DFT results

C6H6F8O6 (C2/c), at 4 GPa; r2SCAN+D3(BJ) (remark: doubtful); effective mass of electrons 3.38 m_0
potassium gallium sulfide KGaS2 (I-42d); HSE06 hybrid DFT; effective mass of electrons 0.36 m_0
niobium vanadium oxide NbVO5 (Cc), under uniaxial strain of +3% in the [010] direction, other dimensions fixed; DFT (PBEsol) (remark: doubtful); effective mass of electrons 1.67 m_0
stannite ZnAg2GeS4; DFT-LDA; effective mass of electrons 0.10 m_0
calcium fluoride CaF2 (Fm-3m), uniaxial strain ε = -0.5% along [111]; HSE06 hybrid DFT; effective mass of electrons 0.55 m_0
Fr9SbAs2 (Immm); r2SCAN meta-GGA; effective mass of electrons 0.10 m_0
scandium aluminum nitride ScAl2N3 (Amm2); r2SCAN meta-GGA; effective mass of electrons 0.65 m_0
TaNa2CsSe3O (Cm); HLE17; effective mass of electrons 1.59 m_0
magnesium chromium gallium oxide MgCrGaO4 (Imma); DFT (PBEsol) (remark: not the ground state); effective mass of electrons 0.54 m_0
ZrSiC2 (P3m1); r2SCAN meta-GGA; effective mass of electrons 0.33 m_0
Mg3LuSc2N3O3 (C2/m); HISS; effective mass of electrons 0.31 m_0
MoSeTe (Cm), -1.5% biaxial strain in (100), no Poisson relaxation; r2SCAN+rVV10 (remark: doubtful); effective mass of electrons 0.52 m_0
In2Si4O11 (P-1); SCAN; effective mass of electrons 0.60 m_0
YGeNO2 (I2_12_12_1); HSE06 hybrid DFT; effective mass of electrons 0.39 m_0
Ga2AlIn2P4As (Cm), uniaxial strain ε = -1.2% along [100]; DFT (PBEsol); effective mass of electrons 0.10 m_0
β-Li3N (P6_3/mmc); GLLB-SC; effective mass of electrons 0.43 m_0